{"formula": "VAl2Cl8", "sg": "C2/c", "xc": "HSE06+D3(BJ)", "computed largest spacing between adjacent energy levels near the Fermi level [eV]": 4.572, "computed energy gap between occupied and unoccupied states [eV]": 4.572, "largest atomic spin magnetic moment [Bohr magnetons]": 2.662}
{"formula": "PtPd3Te8", "sg": "C2/m", "xc": "rev-vdW-DF2", "formation energy [eV atom⁻¹]": -0.31}
{"formula": "NbCrN", "sg": "P4/nmm", "case": "neutral Nb vacancy, 24-atom cell", "xc": "HSE06", "DOS near EF (about ±0.4 eV) [states/eV per atom]": 0.280}
{"formula": "YbNi2Ge2(100) surface", "sg": "I4/mmm", "case": "4.0 Å slab", "xc": "HSE06", "remark": "doubtful: it includes the strain energy of another functional's geometry", "surface energy σ [J m-2]": 1.21}
{"formula": "Sr2PtH4", "sg": "I4/mmm", "case": "neutral strontium vacancy, 35-site supercell, all Δμ = 0 relative to the elemental phases", "xc": "r2SCAN", "formation energy E_f [eV]": 5.85}
{"formula": "Cu8Si", "sg": "I4/mmm", "case": "(100) surface, 15.0 Å film", "xc": "LDA", "computed VBM–CBM gap [eV]": 0.00}
{"formula": "HfNi6Ge6(10-11) surface", "sg": "P6/mmm", "case": "11.4 Å slab", "xc": "vdW-DF-cx", "remark": "doubtful: it includes the strain energy of another functional's geometry", "surface energy σ [J m-2]": 1.64}
{"formula": "MgPd5Te", "sg": "P4/mmm", "case": "neutral antisite palladium on the tellurium sublattice, 28-site supercell, all Δμ = 0 relative to the elemental phases", "xc": "PBEsol", "formation energy E_f [eV]": 2.83}
{"formula": "Sr2Au3CuGa4", "sg": "C222", "case": "neutral copper interstitial, 30 atoms/cell", "xc": "r2SCAN", "DOS near EF (about ±0.4 eV) [states/eV per atom]": 0.385}
{"formula": "TiSn2S6", "sg": "R-3", "case": "two-dimensional (2D) nanosheet, 2-layer stack", "xc": "rev-vdW-DF2", "remark": "doubtful: the cells may differ in a second way, such as a distortion that only some of them made, so their differences needn't come from the stated change", "VBM depth below vacuum [eV]": 6.91}
{"formula": "Ta3W2Mo(010) surface", "sg": "Cmmm", "case": "6.8 Å slab", "xc": "HSE06", "computed VBM–CBM gap [eV]": 0.00}
{"formula": "Nb3Si2", "sg": "P4/mbm", "xc": "r2SCAN+D3(BJ)-ATM", "DOS near EF (about ±0.4 eV) [states/eV per atom]": 0.540}
{"formula": "Ga5N4As", "sg": "R3m", "case": "neutral nitrogen vacancy (site 4 of 4), 30 atoms/cell", "xc": "r2SCAN", "DOS near EF (about ±0.4 eV) [states/eV per atom]": 0.171}
{"formula": "Y2Ni4AlSi3", "sg": "P-4m2", "case": "neutral Al-on-Y antisite, 30-atom cell", "xc": "mTASK", "DOS near EF (about ±0.4 eV) [states/eV per atom]": 0.482}
{"formula": "LuAlO3(001) surface", "sg": "Pnma", "case": "10.2 Å slab", "xc": "PBEsol", "E_vac − E_CBM [eV]": 2.79}
{"formula": "Mg3Zn3S4Se2", "sg": "P3m1", "case": "gallium replacing zinc (site 2 of 3), site fraction 1/12", "xc": "PBEsol", "remark": "doubtful: the moment doesn't fit the electron count, so bands are partly filled on this k-mesh", "cell spin magnetic moment [Bohr magnetons]": 0.758, "largest atomic spin magnetic moment [Bohr magnetons]": 0.169}
{"formula": "Mn3CuIn4", "sg": "I4/mmm", "xc": "r2SCAN", "remark": "not the ground state", "DOS near EF (about ±0.4 eV) [states/eV per atom]": 0.498, "spin polarization ratio near the Fermi energy [%]": -33.94, "largest atomic spin magnetic moment [Bohr magnetons]": 3.980}
{"formula": "Li2AlPt3Pd6", "sg": "C2/m", "xc": "r2SCAN+SOC", "DOS near EF (about ±0.4 eV) [states/eV per atom]": 0.731, "enthalpy of mixing ΔH_mix from the P4/mmm end members LiPtPd2 and AlPtPd2 [meV per atom]": 1.298}
{"formula": "Nb2RhCo", "sg": "P4/mmm", "case": "(110) surface, 4.0 Å film", "xc": "r2SCAN", "average nearest-neighbor distance [angstrom]": 2.499, "film thickness measured between the outermost atomic centers [angstrom]": 2.012, "separation of the closest pair of atoms [angstrom]": 2.460}
{"formula": "Pb2CdS2Se", "sg": "P1", "xc": "HSE06", "remark": "doubtful", "effective mass of electrons [m0]": 0.26}
{"formula": "Ta6Mo5Co", "sg": "Immm", "xc": "HSE12", "computed VBM–CBM gap [eV]": 0.00}
{"formula": "La2PtSe", "sg": "P63/mmc", "case": "(11-20) surface, 8.2 Å film", "xc": "PBEsol", "DOS near EF (about ±0.2 eV) [states/eV per atom]": 0.510}
{"formula": "Cu2ZnSiS3Se", "sg": "Cm", "xc": "HSE06", "separation of the closest pair of atoms [angstrom]": 2.146}
{"formula": "La5Pb3Se", "sg": "P63/mcm", "case": "neutral Xe interstitial, 36-atom cell, from the pure elements", "xc": "r2SCAN+SOC", "remark": "doubtful: it includes the strain energy of another functional's geometry", "formation energy E_f [eV]": 4.49}